{"formula": "B2 YIn", "sg": "Pm-3m", "xc": "LDA", "electronic DOS in a window of about ±0.4 eV centered on the Fermi energy [states/eV per atom]": 0.537}
{"formula": "Hf2Ge", "sg": "I4/mcm", "case": "neutral Hf vacancy, 24-atom cell", "xc": "PBEsol", "electronic DOS in a window of about ±0.4 eV centered on the Fermi energy [states/eV per atom]": 0.678}
{"formula": "ScAl3", "sg": "P4/mmm", "case": "under -1.5% of biaxial strain in the (001) plane", "xc": "PBE", "electronic DOS in a window of about ±0.4 eV centered on the Fermi energy [states/eV per atom]": 0.327}
{"formula": "monoclinic Ti₂TaNbSi₈", "sg": "Cm", "case": "neutral Si vacancy defect (site 3 of 6), calculated in a cell of 24 atoms", "xc": "PBEsol", "electronic DOS in a window of about ±0.4 eV centered on the Fermi energy [states/eV per atom]": 0.306}
{"formula": "rock-salt zirconium nitride", "case": "Hf on the Zr site, site fraction 1/16", "xc": "AM05", "electronic DOS in a window of about ±0.4 eV centered on the Fermi energy [states/eV per atom]": 0.309}
{"formula": "trigonal CSi₃", "sg": "P3m1", "xc": "PW91", "electronic DOS in a window of about ±0.4 eV centered on the Fermi energy [states/eV per atom]": 0.189}
{"formula": "alpha-tin monoxide", "sg": "P4/nmm", "case": "P on the O site, site fraction 1/16", "xc": "LDA", "electronic DOS in a window of about ±0.4 eV centered on the Fermi energy [states/eV per atom]": 0.117}
{"formula": "monoclinic TiMoAl₆", "sg": "C2/m", "case": "Zn on the Al site (next to 8 Al, 3 Mo and 1 Ti), site fraction 1/18", "xc": "MS2", "electronic DOS in a window of about ±0.4 eV centered on the Fermi energy [states/eV per atom]": 0.281}
{"formula": "Pb4C3Ge", "sg": "P-4m2", "xc": "PBEsol", "remark": "doubtful: the average over energy may be far from the value at the Fermi level itself, and can even change the other way", "electronic DOS in a window of about ±0.4 eV centered on the Fermi energy [states/eV per atom]": 0.227}
{"formula": "NiAs-type platinum monobismuthide", "sg": "P6₃/mmc", "xc": "PBE", "electronic DOS in a window of about ±0.4 eV centered on the Fermi energy [states/eV per atom]": 0.499}
{"formula": "hexagonal Re₂C", "sg": "P6₃/mmc", "case": "Fe on the Re site, site fraction 1/16", "xc": "r2SCAN", "electronic DOS in a window of about ±0.4 eV centered on the Fermi energy [states/eV per atom]": 0.287}
{"formula": "tetragonal ZrCoNiSi₂", "sg": "I4̄m2", "xc": "PBEsol", "electronic DOS in a window of about ±0.4 eV centered on the Fermi energy [states/eV per atom]": 0.657, "spin polarisation near the Fermi level [%]": 2.01, "maximum local spin moment [Bohr magnetons]": 0.400}
{"formula": "orthorhombic PbSiGe₆", "sg": "Amm2", "xc": "PBEsol", "electronic DOS in a window of about ±0.4 eV centered on the Fermi energy [states/eV per atom]": 0.118, "mixing enthalpy with respect to Cmcm SiGe₃ and Cmcm PbGe₃ [meV atom⁻¹]": 53.41}
{"formula": "hcp magnesium", "sg": "P6₃/mmc", "xc": "PBEsol", "electronic DOS in a window of about ±0.4 eV centered on the Fermi energy [states/eV per atom]": 0.401, "orientationally averaged unscreened plasma frequency [eV]": 7.713, "intraband plasma energy for polarisation parallel to the basal plane [eV]": 7.572, "ω_p ∥ c [eV]": 7.989, "⟨ρλ⟩ (orientational average) [10⁻¹⁶ Ω m²]": 9.511, "ab-plane ρ × λ [10⁻¹⁶ Ω m²]": 9.717}
{"formula": "orthorhombic Zr₂NbCN₂", "sg": "Imm2", "case": "O on the N site (site 1 of 2), with 25% oxygen", "xc": "r2SCAN", "electronic DOS in a window of about ±0.4 eV centered on the Fermi energy [states/eV per atom]": 0.386}
{"formula": "NaGe5", "sg": "P-421m", "xc": "LAK", "electronic DOS in a window of about ±0.4 eV centered on the Fermi energy [states/eV per atom]": 0.193}
{"formula": "body-centered cubic potassium", "case": "substitutional Rb atom, site fraction 1/32", "xc": "PBE", "electronic DOS in a window of about ±0.4 eV centered on the Fermi energy [states/eV per atom]": 0.789}
{"formula": "orthorhombic Ru₁₅Au", "sg": "Fmm2", "xc": "TPSS", "electronic DOS in a window of about ±0.4 eV centered on the Fermi energy [states/eV per atom]": 0.897}
{"formula": "tetragonal ordered Sn₀.₃Si₀.₇", "sg": "I4̄m2", "xc": "SCAN", "electronic DOS in a window of about ±0.4 eV centered on the Fermi energy [states/eV per atom]": 0.118}
{"formula": "modified-fluorite ruthenium(IV) oxide", "case": "Cl on the O site, site fraction 1/16", "xc": "LDA", "remark": "doubtful: the average over energy may be far from the value at the Fermi level itself, and can even change the other way", "electronic DOS in a window of about ±0.4 eV centered on the Fermi energy [states/eV per atom]": 0.503}
{"formula": "rhombohedral TiZrCN", "sg": "R3m", "case": "B on the C site (next to 3 Ti and 3 Zr), site fraction 1/8", "xc": "r2SCAN", "electronic DOS in a window of about ±0.4 eV centered on the Fermi energy [states/eV per atom]": 0.316}
{"formula": "tetragonal Sc₂Hf₂Cu₃Ag", "sg": "I4mm", "xc": "rev-vdW-DF2", "electronic DOS in a window of about ±0.4 eV centered on the Fermi energy [states/eV per atom]": 1.018, "mixing enthalpy with respect to P4/mmm ScHfCu₂ and P4/mmm ScHfAg₂ [meV atom⁻¹]": 12.36}
{"formula": "khatyrkite (Al₂Cu)", "xc": "vdW-DF-C09", "electronic DOS in a window of about ±0.4 eV centered on the Fermi energy [states/eV per atom]": 0.341}
{"formula": "Sn2Re2AsS7", "sg": "P3m1", "case": "close pair", "xc": "LDA", "electronic DOS in a window of about ±0.4 eV centered on the Fermi energy [states/eV per atom]": 0.326}